Calculated properties

Calculations on Cd on In's site in AgCd2InS4 (space group I-42m) with r²SCAN+rVV10 with HSE06 band edges yield an acceptor ionization energy (0/1−) of 0.12 eV and a (0/1−) charge transition level below the CBM of 1.64 eV.
With DD-RSH-CAM, we obtain for a vacancy on the O sublattice in Y4Ga2O9 (space group P21/c, #14) (site 4e at 0.32 0.73 0.39) (remark: further charges may be stable) a (2+/0) charge transition level above the VBM of 4.23 eV and a (2+/0) charge transition level below the CBM of 2.66 eV.
Calculations on Se-site P in CuAuSe4 (space group P21/m, #11) (site 2e at 0.57 0.25 0.63) with r²SCAN with HSE06 band edges yield a (1+/0) charge transition level above the VBM of 0.10 eV, a donor ionization energy (1+/0) of 0.38 eV, an acceptor ionization energy (0/1−) of 0.14 eV and a (0/1−) charge transition level below the CBM of 0.35 eV.
Calculations on In-site Sn in AgMg2InTe4 (space group I-42m, #121) with r²SCAN+rVV10 with HSE06 band edges yield a (1+/0) charge transition level above the VBM of 1.20 eV, a donor ionization energy (1+/0) of 0.86 eV, an acceptor ionization energy (0/1−) of 1.66 eV and a (0/1−) charge transition level below the CBM of 0.40 eV.
Calculations on O-site C in beta-Ga2O3 (space group C2/m, #12) with HSE06 yield a (4+/0) charge transition level above the VBM of 2.30 eV, a (4+/0) charge transition level below the CBM of 1.89 eV, an acceptor ionization energy (0/1−) of 3.69 eV, a (0/1−) charge transition level below the CBM of 0.49 eV, a (1−/2−) charge transition level above the VBM of 3.96 eV and a (1−/2−) charge transition level below the CBM of 0.22 eV.
With HSE06, we obtain for a vacancy on the Se sublattice in Hg2Cd3SeS4 (space group I-4m2, #119) (remark: further charges may be stable) a (2+/0) charge transition level above the VBM of 0.83 eV and a (2+/0) charge transition level below the CBM of 0.21 eV.
With r²SCAN+rVV10 with HSE06 band edges, we obtain for a vacancy on the Ti sublattice in Hf2TiS6 (space group C2/m, #12) a (2+/0) charge transition level above the VBM of 0.35 eV and a (2+/0) charge transition level below the CBM of 0.95 eV.
With r²SCAN with HSE06 band edges, we obtain for Ti-site Co in SrTiO3 (space group R-3c, #167) (remark: further charges may be stable; By its imaginary polar vibration the perfect crystal would distort at 0 K, and these numbers are for the undistorted form) a (1−/2−) charge transition level above the VBM of 2.43 eV, a (1−/2−) charge transition level below the CBM of 0.98 eV, a (2−/3−) charge transition level above the VBM of 3.22 eV and a (2−/3−) charge transition level below the CBM of 0.18 eV.